TiPdGe [F4̄3m]; PET-OMat-S (machine-learned potential); energy of formation -0.62 eV per atom
K₂CuBr₄ [P4/mmm]; DFT (LDA); net moment 0.00 μB per atom